Calculated properties

Compound & Case & Functional & Remark & XPS chemical shift ΔEb of the In 3d level relative to its mean in the defect-free film [eV] \\
\hline
amorphous InGaZnO4 (cooled at 270 K/ps) & In atom (with a share of the trapped electrons; neighbours O at 2.09, 2.22, 2.25 and 2.26 Å; nearest metal In at 2.68 Å; 2.05 Å from the defect) at an O vacancy (charge 0; the missing O was bonded to 3 In and 1 Ga; nearest metals In at 1.5 Å, In at 2.1 Å, In at 2.4 Å, Ga at 2.8 Å and In at 3.7 Å) & LAK ΔSCF on r2SCAN geometries & not checked against measurements; a learned potential made the glass & -0.08 \\